First-principles data

r2SCAN gives the (110) surface of tetragonal Hf₂NbGe [P4/mmm, tetragonal] (9.8 Å film) a surface energy per unit area of 1.78 J m-2.

HSE06 predicts that the (110) surface of NbNiAl2 [P4/mmm] (4.0 Å film) has a theoretical band gap of 0.00 eV.

HSE06 predicts that the neutral oxygen vacancy (V(O)) (site 1 of 4) in tavorite LiNiSO₄F (32-atom cell) has a theoretical largest eigenvalue gap in the neighborhood of the Fermi level of 4.424 eV, a theoretical energy gap between occupied and unoccupied states of 4.424 eV, a total magnetic moment per cell of 0.000 μB and a largest local magnetic moment (spin contribution) of 1.778 μB.

HSE06 predicts that a calcium substitutional on yttrium (Ca(Y)) in monoclinic YRu₂CP [C2/c, monoclinic] (1 in 6) has a ΔE_sub of 1.36 eV.

PET-OMat-S (machine-learned potential) predicts that the (101̄0) surface of hexagonal Y₆GaSb₂ [P6̄2m, hexagonal] (14.1 Å film) has a surface energy per unit area of 0.78 J m-2.

r2SCAN+D3(BJ) predicts that a sheet of Sn4GeS4Se6 [Cm] (2 layers) has an ionization potential (IP) of 6.34 eV.

HSE06 predicts that an aluminum substitutional on tin (Al(Sn)) (site 1 of 4) in monoclinic Sn₄GeS₄Se [Cm, monoclinic] (1 in 12) has a theoretical energy gap between occupied and unoccupied states of 0.000 eV.

r2SCAN predicts that orthorhombic Sc₂WBiO₈ [Cmmm, orthorhombic] has an a-axis length of 6.712 Å, a unit-cell parameter b of 6.868 Å and a c-axis length of 6.519 Å.